{"formula": "AlTaC2", "sg": "#123", "case": "same cell size and shape as HfAlC2", "xc": "PBEsol", "calculated bandgap energy [eV]": 0.00}
{"formula": "Sn2AgMg", "sg": "#123", "xc": "WC", "DOS near EF (about ±0.2 eV) [states/eV per atom]": 0.363, "average Fermi velocity [10⁵ m/s]": 10.25}